Simulation summary

wurtzite gallium(III) nitride, Li at the Ga position, charge +1, spin 3/2, about Cs symmetry, nucleus: Li with 4 N at 1.95 to 2.20 Å, part of the defect, 2.13 Å from the atom with the most spin by HSE06 hybrid DFT (remark: a lower, rearranged state exists; the ground state is unsure) → smallest-magnitude principal value of the ⁷Li hyperfine tensor -1.52 MHz, intermediate-magnitude principal value of the ⁷Li hyperfine tensor -2.13 MHz, largest-magnitude principal value of the ⁷Li hyperfine tensor -3.94 MHz